Calculated properties

r2SCAN run on LaSnSi in Cmcm finished: ε_2^inter(3 eV) = 13, ε_2^inter(5 eV) = 7.7
r2SCAN run on hexagonal AlInMo4C2 in P-6m2, hexagonal finished: average imaginary part of the interband relative permittivity (800–2500 nm) = 26
r2SCAN run on tetragonal VGeAs in P4/nmm, tetragonal finished: 3d orbital population per V atom (occupied states) = 4.1, vanadium 3d band centre (filled states only, Fermi level at zero) = -2.02 eV, 4s orbital population per Ge atom (occupied states) = 1.3, germanium 4s band centre (filled states only, Fermi level at zero) = -9.65 eV, 4p orbital population per Ge atom (occupied states) = 2.8, 4s orbital population per As atom (occupied states) = 1.7
r²SCAN shifted to the HSE06 gap run on lead-tin yellow type I (Pb2SnO4) in P42/mbc, tetragonal finished: photon energy at which the direct absorption coefficient reaches 1 μm⁻¹ = 3.33 eV, computed absorption onset energy minus bandgap = 0.10 eV, photon energy at which the direct absorption coefficient reaches 10 μm⁻¹ = 3.68 eV, absorption coefficient at 589 nm from direct transitions = 0.00 per μm, ideal PCE at 0.5 μm absorber thickness (direct transitions only) = 2.0 %
r2SCAN run on orthorhombic Co8ZrYB2 in Cmmm, orthorhombic finished: ρλ figure of merit along the worst transport axis = 26.1 ×10⁻¹⁶ Ω m²
r2SCAN run on monoclinic Au5Pt2Pd5 in C2/m, monoclinic finished: average imaginary part of the interband relative permittivity (800–2500 nm) = 41
r2SCAN run on monoclinic Pt3PdAg2S8 in P2/m, monoclinic finished: hole effective mass at 16° from the c axis = 0.43 m_0, hole effective mass at 16 degrees from the direction perpendicular to the bc plane = 1.7 m_0, hole effective mass along b = 1.9 m_0
r2SCAN run on La3Ir2Ga2 in Pbcm finished: 4s orbital population per Ga atom (occupied states) = 1.2, gallium 4s band centre (filled states only, Fermi level at zero) = -6.47 eV, 4p orbital population per Ga atom (occupied states) = 2.1, gallium 4p band centre (filled states only, Fermi level at zero) = -2.17 eV
r²SCAN shifted to the HSE06 gap run on triclinic Rb2In2B2P4O18H2 in P-1, triclinic finished: index of refraction at 43° to the b-axis for a wavelength of 589 nm = 1.60, refractive index n for 589 nm light polarised at 31° to the c axis = 1.61, refractive index at 589 nm in a direction 43° from the a axis = 1.62
r2SCAN run on AuIn3Sn in C2/m finished: lightness (L*) = 91, a* = 0.00, CIELAB yellow-blue coordinate b* = 0.00, CIELAB chroma C* = 1
r2SCAN run on RhPt2Zn5 in I4/mmm finished: density of states at the Fermi level = 0.24 per eV per atom
r²SCAN+rVV10 run on Np2BrCl5 in Pm finished: computed min. direct gap = 1.99 eV, computed band gap with SOC = 1.80 eV
HSE06 run on orthorhombic Mn2Li3Cl7 in Cmc21, orthorhombic finished: computed min. direct gap = 5.64 eV
r2SCAN run on monoclinic Ti3C2O in C2/m, monoclinic finished: incompressibility = 250 GPa
r²SCAN+U run on monoclinic AuNiRb2O4 in Cm, monoclinic finished: Ni-site μ_spin magnitude (incl. SOC) = 0.83 μ_B
r2SCAN run on VGaAl2 in I-4m2 finished: density of states at the Fermi level = 0.17 per eV per atom
HSE06 run on triclinic C12H30N4O4 in P-1, triclinic finished: computed band gap = 7.08 eV
r2SCAN run on tetragonal ZnPt4Nb5 in P4/mmm, tetragonal finished: real relative permittivity (n² − k²) at 633 nm = -6.5, imaginary part of the relative permittivity at 633 nm = 30
r²SCAN with spin–orbit coupling run on tetragonal Ti3La2Li2O10 in I4/mmm, tetragonal finished: energy separation of the spin-split valence bands = 0.00 meV, coefficient α of the SOC-induced valence-band spin splitting = 0.00 eV Å, conduction-electron spin splitting = 0.00 meV, conduction-band spin-splitting coefficient α = 0.00 eV Å
r2SCAN run on SrCo2B2 in I4/mmm finished: average imaginary part of the interband relative permittivity (800–2500 nm) = 17
r2SCAN run on tetragonal GaZn2AgO4 in I-42m, tetragonal finished: Pugh's ratio B/G = 4.88, longitudinal sound velocity = 5.30 km s⁻¹, S-wave velocity V_S = 2.13 km s⁻¹, average acoustic velocity = 2.41 km s⁻¹, Debye temperature = 309 K, minimum lattice thermal conductivity κ_min = 0.98 W/m·K
r2SCAN run on gittinsite (ZrCaSi2O7) finished: Pugh's ratio B/G = 2.24, longitudinal sound velocity = 8.04 km s⁻¹, S-wave velocity V_S = 4.25 km s⁻¹, average acoustic velocity = 4.76 km s⁻¹, Debye temperature = 611 K, minimum lattice thermal conductivity κ_min = 1.7 W/m·K
r2SCAN run on RuNb3(PO4)6 in R3 finished: magnetisation μ_0M = 0.024 T
r²SCAN+rVV10 run on rhombohedral ordered Sr0.5Ca0.5Cu in R3m, rhombohedral finished: lightness (L*) = 85, a* = 1, CIELAB yellow-blue coordinate b* = 17, CIELAB chroma C* = 17
r2SCAN run on tetragonal PdNi3La2P4 in P-4m2, tetragonal finished: 450 nm reflectance = 45 %, 550 nm reflectance = 43 %, 633 nm reflectance = 49 %, 650 nm reflectance = 49 %
r2SCAN run on orthorhombic Sn2Pd3As in Cmc21, orthorhombic finished: heat of formation = -0.44 eV per atom
r2SCAN run on trigonal Cs2Sb2B2O7 in P-3m1, trigonal finished: zz component of the Cs electric-field-gradient tensor in its principal axis system = 7.42 ×10²¹ V/m², EFG asymmetry parameter η at the Cs site = 0.00, Cs quadrupolar coupling magnitude = 0.616 MHz, highest-frequency Cs NQR line = 0.132 MHz, zz component of the Sb electric-field-gradient tensor in its principal axis system = -31.1 ×10²¹ V/m², EFG asymmetry parameter η at the Sb site = 0.00
r2SCAN run on monoclinic GaAg2La8 in C2/m, monoclinic finished: real relative permittivity (n² − k²) at 633 nm = -12, imaginary part of the relative permittivity at 633 nm = 22
r²SCAN+rVV10 run on NiPdS4 in C2/c finished: second-order elastic constant C11 = 226 GPa, second-order elastic constant C12 = 18.5 GPa, second-order elastic constant C13 = 71.2 GPa, second-order elastic constant C22 = 28.6 GPa, second-order elastic constant C23 = 16.2 GPa, second-order elastic constant C33 = 223 GPa
r2SCAN run on Y3Cu2Au in P-3m1 finished: unscreened Drude plasma frequency ħω_p = 4.40 eV, minimum principal-axis bare plasma energy ħω_p,min = 4.31 eV, lowest-energy plasmon = 12.04 eV, quasi-static Q_LSPR (−ε_1/ε_2) at 633 nm = 0.70, α_s (opaque sample) = 38 %, luminous transmittance of a 10 nm thick film = 55 %
r2SCAN run on monoclinic OsNa3O4 in P2/c, monoclinic finished: separation of the two highest valence bands in the VBM spin channel = 0.00 eV
r2SCAN run on monoclinic Ru2Mg3Y4 in P2/m, monoclinic finished: volume-normalized absorption cross section of a small nanosphere in water (400–700 nm) = 20 μm²/μm³, volume-normalized absorption cross section of a small nanosphere in water (700–1350 nm) = 5.8 μm²/μm³